Simulation summary

[DFT-r2SCAN] trilithium phosphate (I-42m, tetragonal): bulk modulus = 80 GPa